We ran HSE06 on a neutral native fluorine interstitial in NiRhF6 [P312, #149] (24-atom cell) and found that its theoretical gap between filled and empty levels is 1.960 eV, its net spin moment of the cell is 8 μB and its largest spin moment on one atom is 1.794 μB.
When a sheet of MgSn3O4 is calculated with LDA, the electron affinity is 3.03 eV.
When the (001) surface of Cr2Fe5 [I4/mmm, #139] (9.6 Å film) is calculated with PBEsol+DMFT, the largest lasting moment of a d shell in the paramagnet is 4.099 μB and the largest instantaneous moment of a d shell is 4.235 μB.
We ran MACE-MPA-0 (machine-learned potential) on perovskite SrSnO3 [Pnma, #62] and found that its energy of formation is -2.38 eV/atom.
We ran r2SCAN+D3(BJ) on the (010) surface of BaMgAl2Si [Imm2, #44] (9.2 Å film) and found that its work function is 3.34 eV.
We ran BEEF-vdW on SnSi7C2Ge6 [Imm2] and found that its density of states within about 0.4 eV of the Fermi level is 0.182 states/eV per atom.
When LaY2Sc3O9 [Cm, #8] is calculated with r2SCAN (remark: doubtful), the hole mass (harmonic mean over directions) is 5.458 m_e.
When K2NaSbO4 [I-4, #82] is calculated with PBEsol, the lowest optical phonon at the zone centre (negative if imaginary) is 39.02 cm⁻¹.
When a lanthanum dopant on a titanium site in B1 TiC (1 in 16) is calculated with HSE06, the substitution energy is 7.68 eV.
We ran PBE0 on BiSbSSeTe [C2/m, #12] (remark: doubtful: it includes the strain energy of another functional's geometry) and found that its energy of mixing from Sb2SSeTe and Bi2SSeTe in the C2/m structure is -5.946 meV/atom.
When a mercury dopant on an indium site (16-fold site) in Cu7In6 [R-3m, #166] (1 in 24) is calculated with PET-OMAD-S (machine-learned potential), the substitution energy is 0.02 eV.
We ran HISS on a neutral strontium monovacancy in SrNiSnGe2 [I4mm, #107] (25-atom cell) and found that its density of states within about 0.4 eV of the Fermi level is 0.308 states/eV per atom.
We ran PBEsol on MnRh2Al3 [P4/mmm, #123] and found that its bulk modulus is 186 GPa.
When Ga substituting for Zn in ZnNi2Se4 [I41/amd] (1 in 4) is calculated with LDA, the density of states within about 0.4 eV of the Fermi level is 0.615 states/eV per atom.
We ran r2SCAN on a scandium dopant on a calcium site in cubic antiperovskite Ca3GeO [Pm-3m, #221] (1 in 24) (remark: doubtful: a reported test of magnetic order or of stability may not show what is said of it) and found that its mean distance from the doped site to its 2 nearest neighbours is 2.177 Å.
When a neutral native fluorine interstitial in LiTl2FeF6 [Fm-3m, #225] (30-atom cell) is calculated with PBEsol+U, the net spin moment of the cell is 14 μB and the largest spin moment on one atom is 4.233 μB.